Computed values

compound, symmetry, system, method, remark, surface energy γ [J/m2]
Lu2BC2, I4/mmm, (211) surface, DFT-PBEsol, -, 1.8
IrSiSe3, P-31m, (0001) slab, r2SCAN+rVV10, -, 0.1
Sc2Ge2O7 (scandium pyrogermanate), Fd-3m, (100) slab, r2SCAN+rVV10, -, 2.4
half-Heusler TaCoSn, -, "(210) slab, NM calculation", DFT-r2SCAN, -, 2.6
ZnGa2GeP4, I-42m, (102) slab, DFT-r2SCAN, -, 0.9
chalcopyrite cadmium germanium phosphide, -, (001) slab, DFT-r2SCAN, -, 0.8
TiNiPt2, P4/mmm, "(212) slab, NM calculation", DFT-r2SCAN, -, 2.3
WMoSe4, P-6m2, (10-12) slab, r2SCAN+rVV10, may be polar, 1.2
Ca3SnTe4, Pm-3m, (310) surface, r2SCAN+rVV10, -, 0.6
Y3N2S, P-3m1, (01-13) surface, DFT-r2SCAN, -, 1.2
MgAs4, P41212, (113) surface, DFT-r2SCAN, may be polar, 0.7
KYCd2Te4, P-3m1, (01-13) slab, r2SCAN+rVV10, -, 0.5
Y3AlB, Pm-3m, (110) slab, DFT-r2SCAN, -, 1.1
RuSi2, Cmce, (211) slab, DFT-r2SCAN, -, 1.9
LiMg6CoTa4O18, P3, "(0001) slab, NM calculation", r2SCAN+rVV10, -, 1.5
TlTa3O8F2, Cmmm, (021) slab, DFT-r2SCAN, may be polar, 1.0
SnGeSi2, Pna21, (120) surface, DFT-r2SCAN, -, 1.0
Mg4Zr13O30, P1, (2-21) slab, DFT-r2SCAN, -, 1.1
Al4Sb3As, P-43m, (100) slab, r2SCAN+rVV10, -, 1.0
Pb2UO2(PO4)2, P-1, (100) slab, DFT-r2SCAN, -, 0.4
Hf2Ge3, Pmmn, (011) slab, r2SCAN+rVV10, -, 1.5
BiMgZnAlTe2, P3m1, (10-12) slab, r2SCAN+rVV10, -, 0.6
Cs2Mg2(SO4)3, P2_13, (100) slab, DFT-r2SCAN, -, 0.6
Ti3VN3, Cm, (101) surface, DFT-PBEsol, -, 2.0
TiB12, Fm-3m, (110) surface, DFT-r2SCAN, perhaps lowered by a distortion, 2.7
TaW2Si6, C222, (111) surface, DFT-r2SCAN, -, 2.1
PtSiS, P213, (110) surface, r2SCAN+rVV10, -, 1.8
Cs2InSbCl6, Fm-3m, (110) surface, r2SCAN+rVV10, -, 0.2
PbCd2TiO6, R3, (0001) slab, DFT-r2SCAN, -, 0.8
Ba2CdTaO6, Fm-3m, (110) slab, DFT-r2SCAN, -, 0.9
BeSiS3, I-42d, (103) slab, r2SCAN+rVV10, -, 0.7
HfSn2SeS3, Pnma, (101) surface, r2SCAN+rVV10, -, 0.3